compound & space group & system & method & result \\
\hline
Nb3Be2Ge2 & Immm & - & DFT-PBEsol & bulk modulus 182 GPa \\
monoclinic LaTa$_{2}$O$_{5}$N & P2$_{1}$, monoclinic & - & DFT-r2SCAN & lattice thermal conductivity in r2SCAN at 300 K in the best direction 7.58 W/(m K) \\
tetragonal AgCu$_{4}$CdSn$_{2}$Te$_{4}$Se$_{4}$ & P-42m, tetragonal & - & anisotropic Eliashberg theory in r2SCAN & superconducting temperature by anisotropic Eliashberg theory in r2SCAN 0.0 K \\
monoclinic PbSn$_{2}$GeTe$_{4}$ & Pm, monoclinic & (100) surface plane & r2SCAN+rVV10 & surface energy 0.3 J/m2 \\